DFT results

At the HSE06 hybrid DFT level, NaLi3Po4Se4S4 (C222) shows a N(E) within ~0.4 eV of EF of 0.174 states/eV per atom. At the vdW-DF2 level, a substitutional In impurity at the Al site in Ba2Pd6AlAs (R-3m) (1/4 substitution) shows a N(E) within ~0.4 eV of EF of 0.372 states/eV per atom. According to r2SCAN meta-GGA, the (100) surface of BaAu3Ge (I4mm) (11.9 Å film) has a work function of 3.75 eV. At the HSE06 hybrid DFT level, Pt2Ni3 (I4/mmm) shows a calculated electronic band gap of 0.00 eV. At the r2SCAN+rVV10 level, Sb substituting for Te (site 3 of 8) in W2MoVTe8 (P3m1) (1 in 24) shows a substitutional energy of 1.09 eV. According to r2SCAN meta-GGA, the (11-20) facet of CoCu (R-3m) (film 5.0 angstroms in thickness) has a total magnetic moment per atom of 0.96 μB/atom. At the rVV10 level, a neutral Zr-on-Hf antisite defect (site 1 of 2) in Hf2ZrTaS8 (P2/m) (24-atom supercell, referenced to the pure elements) shows a formation enthalpy of 0.00 eV. According to DFT-LDA, a neutral Li interstitial in TlGeSbBr6 (P312) (27-atom cell) has a calculated largest Eg near the Fermi energy of 1.508 eV and a calculated HOMO-LUMO gap of 0.000 eV. According to HSE06 hybrid DFT, a neutral Ir-on-In antisite defect in HfIrIn (P-62m) (27-atom supercell, referenced to the pure elements) (remark: doubtful: it includes the strain energy of another functional's geometry) has a formation enthalpy of 1.13 eV. According to vdW-DF3-opt2, the (100) facet of SrRuRhP2 (I-4m2) (film 7.9 angstroms in thickness) has a calculated electronic band gap of 0.00 eV. According to r2SCAN meta-GGA, a substitutional Sr impurity at the Hf site in cotunnite hafnium(IV) oxide (1/16 substitution) has a total spin moment per cell of 2 μB and a highest spin moment of any atom of 0.489 μB. At the HSE06 hybrid DFT level, the neutral Sn vacancy (next to 3 Ge and 1 Sn) in SnSiGe2 (Pm) (32-atom supercell, referenced to the pure elements) (remark: doubtful: it includes the strain energy of another functional's geometry) shows a formation enthalpy of 2.68 eV. At the PET-MAD-S 1.6 (machine-learned potential) level, the (110) facet of Sc3TiIr4 (P4/mmm) (film 8.7 angstroms in thickness) shows an E_surf of 2.12 J/m2. At the DFT (PBEsol) level, a neutral Ga vacancy in MgScGa (P63/mmc) (36-atom cell) shows a N(E) within ~0.4 eV of EF of 0.429 states/eV per atom. According to HSE06 hybrid DFT, La3PdPt3Ga4 (Imm2) has a formation enthalpy of -1.08 eV/atom. According to HSE03, the (001) facet of Sr4Ag (I4/m) (film 8.1 angstroms in thickness) (remark: doubtful: it includes the strain energy of another functional's geometry) has an E_surf of 0.43 J/m2.